With HSE06 hybrid DFT, we obtain for ruthenium substituting for cobalt (next to 4 Co and 8 Fe) in Fe4Co3Pd (space group I4/mmm, #139) (sublattice concentration 1/12) a DOS within ~0.4 eV of EF of 0.258 states/eV per atom, a spin polarization ratio near the Fermi energy of -13.14 %, a total magnetization of the cell of 73.74 μ_B and a largest atomic spin magnetic moment of 3.380 μ_B.
With GGA-PBEsol, we obtain for lithium substituting for cadmium in Rb2SrCdAs2 (space group P-4m2, #115) (sublattice concentration 1/4) a substitution energy E_sub of 0.56 eV.
Calculations on TiHg (space group P4/mmm, #123) with GGA-PBEsol (remark: doubtful) yield a net magnetization of 0.33 μ_B/atom.
Calculations on a film with its surfaces parallel to the (001) planes of Ti5Ru6As (slab thickness of about 13 Å, indexed in the ordered cell, Ti atoms nearest the surface replaced with Hf) with PBEsol+DMFT yield a largest paramagnetic-state d-shell local moment at long times of 0.064 μ_B, a largest instantaneous d-shell magnetic moment of 1.540 μ_B and a m*/m_band of 1.077.
Calculations on a (001) slab of Cu4ZrS4 (space group I-42m, #121) (t_film = 16.0 Å) with DFT-LDA (remark: doubtful: it includes the strain energy of another functional's geometry) yield a surface energy σ of 0.27 J/m².
Calculations on Ga substituting for Sn in TlSnCl3 (space group R3c) (1 in 6) with optPBE-vdW (remark: doubtful: the moment doesn't fit the electron count, so bands are partly filled on this k-mesh) yield a calculated maximum gap around the Fermi energy of 0.985 eV and a calculated ε(lowest unoccupied) − ε(highest occupied) of 0.000 eV.
With DFT-LDA, we obtain for the (11-20) surface of YScAsTe (space group R3m) (8.0 Å film) a calculated band gap of 0.00 eV.
Calculations on IrRhCo2 (space group I-4m2) with PET-OMat-S (machine-learned potential) yield a formation enthalpy of 0.04 eV per atom.
Calculations on a (010) slab of Rb2ZnGe (space group Cmcm, #63) (t_film = 11.8 Å) with r2SCAN meta-GGA yield a work function of 2.42 eV.
Calculations on a (11-20) slab of KLaS2 (space group R-3m, #166) (t_film = 8.5 Å) with HSE06 hybrid DFT yield a surface energy σ of 0.66 J/m².
Calculations on a neutral zirconium antisite on the scandium site (9-fold site) in Sc2Zr2BiAs (space group I4mm, #107) (30-atom simulation cell, with respect to the elemental phases) with PET-MAD-S 1.6 (machine-learned potential) yield an E_f of 0.26 eV.
Calculations on Sb substituting for Fe in Co2FeAl (space group Fm-3m) (1 in 8) with HSEsol yield a total magnetization of the cell of 37.06 μ_B and a largest atomic spin magnetic moment of 3.193 μ_B.
Calculations on a (010) slab of Cu2CdSiSe3Te (space group Cm, #8) (t_film = 12.3 Å) with HSE06 hybrid DFT yield a calculated band gap of 2.04 eV.
Calculations on K6CuSi2O8 (space group P-1) with TASK yield a largest atomic spin magnetic moment of 0.573 μ_B.
With r2SCAN+rVV10, we obtain for a (11-20) slab of ordered Ba0.5Ca0.5Ni2Ge (space group P-6m2, #187) (t_film = 8.1 Å) a work function of 3.32 eV.
With vdW-DF-cx, we obtain for ZrIrAs (space group Imm2, #44) a DOS within ~0.4 eV of EF of 0.427 states/eV per atom.